Task: estimate the PBEsol result for Au(Pt) (next to 1 Al, 7 Pt and 4 Zn) in AlZn2Pt5 (space group No. 55) (1 out of 20).
Answer: D(E) averaged from about 0.4 eV below to about 0.4 eV above E_F 0.342 states/eV per atom

Q: What does r²SCAN give for neutral Mg(La) in La3MgO (space group No. 221) (40-atom simulation cell)?
A: The D(E) averaged from about 0.4 eV below to about 0.4 eV above E_F is 0.816 states/eV per atom.